trigonal Ba₂PdCrO₆ (P3̄m1); DFT (r2SCAN); n(O 2p) per atom summed over filled states: 5.0; band center ε_2p − E_VBM of occupied O states: -3.15 eV